| formula | case | method | remark | result |
|---|---|---|---|---|
| V_N–F complex near the Si₃N₄/polar GaN interface | distance from interface 1 1.4 Å, within GaN, (0001) Ga-face in contact with Si₃N₄ | HSE06 | one site in one model | net spin polarization N↑ − N↓ in charge state 0 0.00 Bohr magnetons; d(F–Ga), shortest bond of the F atom, q = 0 1.893 Å; atomic charge of F in the intrinsic atomic orbital basis, charge state 0 -0.46 e |
| N_O near the a-HfO₂/a-In₃GaZn₂O₈ interface | a-In₃GaZn₂O₈ side, 0.5 Å from interface 1, local coordination 1 Ga + 1 Hf + 1 Zn | HSE06 | one site in one model | net spin polarization N↑ − N↓ in charge state +3 2 Bohr magnetons; d(N–O), shortest bond of the N atom, q = +3 1.236 Å; atomic charge of N in the intrinsic atomic orbital basis, charge state +3 -0.17 e; peak single-atom spin from Hirshfeld population analysis, on N, in the +3 charge state 1.15 Bohr magnetons |
| one carbon atom on suspended defect-free monolayer 1H-MoS₂ | in the landing configuration | r2SCAN+rVV10 | - | total spin moment M_s 2 Bohr magnetons |
| O vacancy with added S near the amorphous HfO₂/amorphous InGaZnO₄ interface | a-HfO₂ side of interface 1, d = 5.7 Å | HSE06 | one site in one model; the passivant doesn't stay bonded at the defect; its depth differs with its charge | net spin polarization N↑ − N↓ in charge state +3 1 Bohr magnetons; d(S–O), shortest bond of the S atom, q = +3 1.609 Å; atomic charge of S in the intrinsic atomic orbital basis, charge state +3 0.43 e; peak single-atom spin from Hirshfeld population analysis, on S, in the +3 charge state 0.71 Bohr magnetons |
| Si on Al's site with added H near the interface of amorphous Al2O3 on amorphous InGaZnO4 | 0.9 Å into the amorphous Al2O3 from interface 1 | HSE06 | one site in one model | net spin polarization N↑ − N↓ in charge state 0 0.00 Bohr magnetons |
| V_Ge near the interface of HfO₂ over SiO₂ on Si₀.₇₅Ge₀.₂₅(001) biaxially strained to Si | 4.5 Å deep in Si₀.₇₅Ge₀.₂₅, measured from interface 4 (lower (001) face of Si₀.₇₅Ge₀.₂₅ against SiO₂), 1 Ge + 3 Si neighbours | HSE06 | one site in one model | net spin polarization N↑ − N↓ in charge state -1 1 Bohr magnetons; shortest Si–Si internuclear distance across the vacancy with defect charge q = -1 3.00 Å; peak single-atom spin from Hirshfeld population analysis, on Si, in the -1 charge state 0.23 Bohr magnetons |
| H interstitial near the amorphous Al₂O₃/amorphous Si₃N₄ interface | depth of 2.3 Å in amorphous Si₃N₄ from interface 2, 1 N neighbor(s) in charge state +1, 1 Si neighbor(s) in charge state -1 | HSE06 | one site in one model | net spin polarization N↑ − N↓ in charge state +1 0.00 Bohr magnetons; d(H–N), shortest bond of the H atom, q = +1 1.023 Å; atomic charge of H in the intrinsic atomic orbital basis, charge state +1 0.33 e |
| Ge on Hf's site near the interface of monoclinic HfO2(001) on amorphous SiO2 | 0.5 Å into the monoclinic HfO2 from interface 2, at a site bonded to 7 O | HSE06 | one site in one model | net spin polarization N↑ − N↓ in charge state -2 0.00 Bohr magnetons; d(Ge–O), shortest bond of the Ge atom, q = -2 1.790 Å; atomic charge of Ge in the intrinsic atomic orbital basis, charge state -2 0.91 e |
| interstitial O near the interface of amorphous Al2O3 on bixbyite In2O3(001) | 2.7 Å into the amorphous Al2O3 from interface 2, bonded to 1 Al + 1 In + 1 O at charge +2, bonded to 3 Al at charge -2 | HSE06 | one site in one model; its depth differs with its charge | net spin polarization N↑ − N↓ in charge state +1 1 Bohr magnetons; length of the shortest bond formed by the O atom, with O, in the +1 charge state 1.451 Å; atomic charge of O in the intrinsic atomic orbital basis, charge state +1 -0.44 e; peak single-atom spin from Hirshfeld population analysis, on O, in the +1 charge state 0.75 Bohr magnetons |
| In on Si's site near the interface of amorphous SiO2 on amorphous InGaZnO4 | 5.5 Å into the amorphous SiO2 from interface 1, at a site bonded to 4 O | HSE06 | one site in one model | net spin polarization N↑ − N↓ in charge state 0 1 Bohr magnetons; d(In–O), shortest bond of the In atom, q = 0 1.935 Å; atomic charge of In in the intrinsic atomic orbital basis, charge state 0 1.40 e; peak single-atom spin from Hirshfeld population analysis, on O, in the 0 charge state 0.63 Bohr magnetons |
| Sn on Si's site near the interface of SiO2 on Si0.75Ge0.25(001) strained to Si | at a depth of 1.1 Å in amorphous SiO₂ from interface 1, 4-fold coordinated by O | HSE06 | one site in one model | net spin polarization N↑ − N↓ in charge state -1 1 Bohr magnetons; d(Sn–O), shortest bond of the Sn atom, q = -1 1.973 Å; atomic charge of Sn in the intrinsic atomic orbital basis, charge state -1 1.40 e; peak single-atom spin from Hirshfeld population analysis, on Sn, in the -1 charge state 0.51 Bohr magnetons |
| near-interface O vacancy in GeO₂/Ge(110) | at a depth of 4.4 Å in amorphous GeO₂ from interface 1, 2-fold coordinated by Ge | HSE06 | one site in one model | net spin polarization N↑ − N↓ in charge state +1 1 Bohr magnetons; shortest Ge–Ge internuclear distance across the vacancy with defect charge q = +1 4.24 Å; peak single-atom spin from Hirshfeld population analysis, on Ge, in the +1 charge state 0.61 Bohr magnetons |
| lone O₂ molecule on free-standing graphene with an O_4-divacancy complex, i.e. 4 rim atoms replaced by O | saddle-point configuration for penetration | RPBE-D3(0) on r2SCAN+rVV10 geometries | - | total spin moment M_s 2 Bohr magnetons |
| O_i close to the Ge(001)–HfO₂ boundary | 0.5 Å into the Ge from interface 1, the upper (001) face of Ge against HfO2, bonded to 2 Ge at charge +2, bonded to 1 Ge + 1 Hf at charge -2 | HSE06 | one site in one model; the defect moves or rebonds away from this site; its depth differs with its charge | net spin polarization N↑ − N↓ in charge state -1 1 Bohr magnetons; d(O–Ge), shortest bond of the O atom, q = -1 1.721 Å; atomic charge of O in the intrinsic atomic orbital basis, charge state -1 -0.83 e; peak single-atom spin from Hirshfeld population analysis, on Ge, in the -1 charge state 0.41 Bohr magnetons |
| interstitial O near the interface of amorphous Al2O3 on amorphous In3GaZn2O8 | 5.6 Å into the amorphous Al2O3 from interface 1, bonded to 1 Al + 1 O at charge 0, bonded to 3 Al at charge -2 | HSE06 | one site in one model; the defect moves or rebonds away from this site; its depth differs with its charge | net spin polarization N↑ − N↓ in charge state -1 1 Bohr magnetons; d(O–Al), shortest bond of the O atom, q = -1 1.768 Å; atomic charge of O in the intrinsic atomic orbital basis, charge state -1 -0.89 e; peak single-atom spin from Hirshfeld population analysis, on O, in the -1 charge state 0.68 Bohr magnetons |
| V_Al near the Si₃N₄/Al₀.₂₅Ga₀.₇₅N interface on the polar faces of Al₀.₂₅Ga₀.₇₅N | 3.2 Å from interface 1 toward the Al₀.₂₅Ga₀.₇₅N bulk, metal-polar (0001) Al₀.₂₅Ga₀.₇₅N/Si₃N₄ boundary, bonds to 4 N | HSE06 | one site in one model; a broken-symmetry spin state | net spin polarization N↑ − N↓ in charge state +1 0.00 Bohr magnetons; shortest N–N internuclear distance across the vacancy with defect charge q = +1 3.60 Å; peak single-atom spin from Hirshfeld population analysis, on N, in the +1 charge state 0.77 Bohr magnetons |
| B on Si's site with added H near the interface of SiO2 on Si(001) (model 2) | 2.8 Å into the Si from interface 1 | HSE06 | one site in one model | net spin polarization N↑ − N↓ in charge state -2 0.00 Bohr magnetons |
| V_O + 2H defect close to the Al₂O₃/GaN(0001) interface | 0.8 Å into amorphous Al₂O₃ from interface 1 (Ga face, (0001), of GaN) | HSE06 | one site in one model | net spin polarization N↑ − N↓ in charge state +2 0.00 Bohr magnetons |
| an O vacancy with added Cl near the interface of Al2O3 on cation-terminated In0.5Ga0.5As(001) | 0.1 Å into the In0.5Ga0.5As from interface 1, the upper cation-terminated (001) face of In0.5Ga0.5As against Al2O3 | HSE06 | one site in one model; its depth differs with its charge | net spin polarization N↑ − N↓ in charge state 0 1 Bohr magnetons; d(Cl–In), shortest bond of the Cl atom, q = 0 2.617 Å; atomic charge of Cl in the intrinsic atomic orbital basis, charge state 0 -0.35 e; peak single-atom spin from Hirshfeld population analysis, on In, in the 0 charge state 0.21 Bohr magnetons |
| Ga vacancy (V_Ga) near the heterojunction of pseudomorphic Al₀.₅Ga₀.₅N with GaN(0001) | 1.0 Å into Al₀.₅Ga₀.₅N from interface 2, the N-polarity (000-1) surface of GaN adjoining Al₀.₅Ga₀.₅N, 4 N first neighbours | HSE06 | one site in one model | net spin polarization N↑ − N↓ in charge state -3 0.00 Bohr magnetons; shortest N–N internuclear distance across the vacancy with defect charge q = -3 3.53 Å |
| one boron atom on suspended defect-free monolayer 1H-MoS₂ | saddle-point configuration for penetration | RPBE-D3(0) on r2SCAN+rVV10 geometries | the top may be in a higher spin state; the top is a crossing of two spin states, not a saddle | total spin moment M_s 1 Bohr magnetons |
| H_i near Al₂O₃/In-terminated InP(001) | 9.1 Å into the InP from interface 1, the upper cation-terminated (001) face of InP against Al2O3, bonded to 1 P at charge +1, bonded to 1 In at charge -1 | HSE06 | one site in one model | net spin polarization N↑ − N↓ in charge state +1 0.00 Bohr magnetons; d(H–P), shortest bond of the H atom, q = +1 1.420 Å; atomic charge of H in the intrinsic atomic orbital basis, charge state +1 -0.03 e |
| Si vacancy near the interface of a HfO₂/SiO₂ stack on Si(001) | 7.2 Å inside the Si from Si/SiO₂ interface 1 (top (001) face of Si), site with 4 bonds to Si | HSE06 | one site in one model | net spin polarization N↑ − N↓ in charge state 0 0.00 Bohr magnetons; shortest Si–Si internuclear distance across the vacancy with defect charge q = 0 2.96 Å |
| isolated Br atom on unsupported monolayer MoS₂ (1H phase) with one upper-surface S vacancy | saddle-point configuration for penetration | r2SCAN+rVV10 | bonds of the sheet break open | total spin moment M_s 1 Bohr magnetons; largest opposing on-site moment, absolute value inside the PAW augmentation sphere 0.29 Bohr magnetons; largest magnitude among the atomic moments, PAW sphere 0.68 Bohr magnetons |
| near-interface O vacancy in Al₂O₃/Si(001) | 0.5 Angstrom into the amorphous Al₂O₃ layer from interface 2, the lower Si(001) surface facing Al₂O₃, site bonded to 1 Al + 1 Si | HSE06 | one site in one model | net spin polarization N↑ − N↓ in charge state +1 1 Bohr magnetons; minimum Si-Al distance across the vacancy (q = +1) 4.53 Å; peak single-atom spin from Hirshfeld population analysis, on Si, in the +1 charge state 0.57 Bohr magnetons |
| free-standing 2H-WSe₂ monolayer containing Te_Se next to V_Se in the opposite Se sublayer | - | HSE06 | such sites, shapes and spins missed their lab check | net magnetic moment from spin at q = 0 0.0 Bohr magnetons; d_NN(Te–W), q = 0 2.68 Å; Bader (QTAIM) charge of the Te atom, q = 0 -0.26 e; net magnetic moment from spin at q = -1 1 Bohr magnetons; d_NN(Te–W), q = -1 2.69 Å; Bader (QTAIM) charge of the Te atom, q = -1 -0.32 e |
| an O vacancy with added N near the interface of amorphous Al2O3 on amorphous InGaZn4O7 | 0.2 Å into the amorphous Al2O3 from interface 1 | HSE06 | one site in one model; the defect moves or rebonds away from this site | net spin polarization N↑ − N↓ in charge state +4 1 Bohr magnetons; d(N–O), shortest bond of the N atom, q = +4 1.307 Å; atomic charge of N in the intrinsic atomic orbital basis, charge state +4 0.11 e; peak single-atom spin from Hirshfeld population analysis, on N, in the +4 charge state 0.47 Bohr magnetons |
| O vacancy with added H near the amorphous HfO₂/amorphous Al₂O₃ interface | a-HfO₂ side of interface 1, d = 1.9 Å | HSE06 | one site in one model; the passivant doesn't stay bonded at the defect; its depth differs with its charge | net spin polarization N↑ − N↓ in charge state +2 1 Bohr magnetons; d(H–O), shortest bond of the H atom, q = +2 0.993 Å; atomic charge of H in the intrinsic atomic orbital basis, charge state +2 0.32 e; peak single-atom spin from Hirshfeld population analysis, on Hf, in the +2 charge state 0.30 Bohr magnetons |
| N dangling bond (backed by two Si) with O in place of the N near the interface of Si₂N₂O on Si(001) | a-Si₂N₂O side of interface 1, d = 0.4 Å | HSE06 | one site in one model | net spin polarization N↑ − N↓ in charge state +2 0.00 Bohr magnetons; d(O–Si), shortest bond of the O atom, q = +2 1.616 Å; atomic charge of O in the intrinsic atomic orbital basis, charge state +2 -0.87 e |
| one Cl atom on suspended 1H-MoS₂ monolayer with a closest-spaced top–bottom pair of S vacancies | in the landing configuration | HSE06-D3(BJ) on r2SCAN+rVV10 geometries | - | total spin moment M_s 1 Bohr magnetons; largest opposing on-site moment, absolute value inside the PAW augmentation sphere 0.28 Bohr magnetons; largest magnitude among the atomic moments, PAW sphere 0.62 Bohr magnetons; theoretical E_LUMO − E_HOMO at Γ (79 sheet atoms per periodic cell) 1.26 eV |
| neighbouring Nb_W + P_S defect pair in a free-standing 2H-WS₂ monolayer | - | HSE06 | such sites, shapes and spins missed their lab check | net magnetic moment from spin at q = +1 3 Bohr magnetons; d_NN(Nb–P), q = +1 2.44 Å; Bader (QTAIM) charge of the Nb atom, q = +1 1.65 e; d_NN(P–W), q = +1 2.41 Å; Bader (QTAIM) charge of the P atom, q = +1 -0.56 e; d_NN(Nb–S), q = 0 2.42 Å |
| regular Si-Si bond with an added O atom near the Si₄O₅N₂/Si(001) interface | a-Si₄O₅N₂ side of interface 2, d = 0.1 Å | HSE06 | one site in one model | net spin polarization N↑ − N↓ in charge state +1 1 Bohr magnetons; d(O–Si), shortest bond of the O atom, q = +1 1.715 Å; atomic charge of O in the intrinsic atomic orbital basis, charge state +1 -0.83 e; peak single-atom spin from Hirshfeld population analysis, on Si, in the +1 charge state 0.37 Bohr magnetons |